- Ag6F8Ni (R-3): r2SCAN+U rate of change of the band gap with pressure -15.2 meV/GPa, calculated volume deformation potential of the band gap aV 1.20 eV, calculated hydrostatic deformation potential of the lowest direct gap (dE/d ln V) 1.18 eV, d ln M/d ln V -0.01, bulk modulus of elasticity 78.4 GPa
- NiSe5 (Cmmm): r2SCAN+rVV10 E_form -0.06 eV/atom
- Ti6C2O (P42/mnm): r²SCAN mean Bader basin volume V_Bader of Ti 12.5 Å³, mean Bader basin volume V_Bader of C 14.7 Å³, mean Bader basin volume V_Bader of O 10.2 Å³
- CuS3TlZr (Cmcm): r2SCAN shifted to the HSE06 gap calculated energy difference ΔE (absorption onset minus band gap) 0.18 eV, photon energy at which the direct absorption coefficient reaches 10 μm⁻¹ 2.66 eV, coefficient of direct absorption for 589 nm light 6.5 per μm, ideal solar conversion efficiency of a 0.5 micron thick PV cell without phonon-assisted absorption 25.1 %
- Y3CTe2 (C2/c): r2SCAN+rVV10 EF-referenced center of mass of the occupied Te 5p partial DOS -4.10 eV
- Ce2CoRu3 (R-3m): r²SCAN mean Bader basin volume V_Bader of Ce 18.1 Å³, mean Bader basin volume V_Bader of Co 12.8 Å³, mean Bader basin volume V_Bader of Ru 18.0 Å³
- CoGe3Sc (Cmmm): r²SCAN average partial charge on scandium by Bader partitioning 1.60 e, average partial charge on cobalt by Bader partitioning -0.63 e, average partial charge on germanium by Bader partitioning -0.32 e
- La4Ni2Zn3 (C2/m): r²SCAN ρλ product along the least favorable axis 22.1 ×10⁻¹⁶ Ω m²